Simulation summary

We ran r2SCAN+D4 on antimony selenobromide (SbSeBr) (P2₁/m) and found that its rigidity modulus is 7 GPa and its Young's modulus (Y) is 18 GPa. When Ti2FeHg2 (I4/mmm) is calculated with r2SCAN, the rigidity modulus is 35 GPa and the Young's modulus (Y) is 96 GPa. We ran r2SCAN on Cu3Pa7O19 (P63/m) and found that its rigidity modulus is 46 GPa and its Young's modulus (Y) is 124 GPa. When CaYAlGeO₆ (Ibca) is calculated with r2SCAN, the rigidity modulus is 75 GPa and the Young's modulus (Y) is 193 GPa. We ran r2SCAN on SrYScHf₂N₅ (R3m) and found that its rigidity modulus is 144 GPa and its Young's modulus (Y) is 348 GPa. When K₂NiP₂ (Cmcm) is calculated with r2SCAN, the rigidity modulus is 16 GPa and the Young's modulus (Y) is 40 GPa. When BiV3O9 (P21) is calculated with r2SCAN, the rigidity modulus is 13 GPa and the Young's modulus (Y) is 33 GPa. We ran r2SCAN on Ta₃Ir₄Ga (P2/m) and found that its rigidity modulus is 105 GPa and its Young's modulus (Y) is 280 GPa. We ran r2SCAN on La₂AlN₃ (C2/c) and found that its rigidity modulus is 66 GPa and its Young's modulus (Y) is 170 GPa. When PbYO2 (R-3m) is calculated with r2SCAN, the rigidity modulus is 40 GPa and the Young's modulus (Y) is 106 GPa. We ran PBEsol on IrZn (P-6m2) and found that its rigidity modulus is 110 GPa and its Young's modulus (Y) is 287 GPa. When NiPt3 (R-3m) is calculated with r2SCAN, the rigidity modulus is 83 GPa and the Young's modulus (Y) is 224 GPa.